NaO4V2 (Pmmn) was studied in r2SCAN+U, where its formation energy per atom equals -2.40 eV per atom.
Within DFT-HSE06, BaInGeF (P3m1) is found to have a formation energy per atom of -1.62 eV per atom.
MgZnSe2 (P-4m2) was studied in DFT-r2SCAN, where its formation energy per atom equals -1.14 eV per atom.
Within DFT-HSE06, CdCl4Cu2 (I-42m) is found to have a formation energy per atom of -0.89 eV per atom.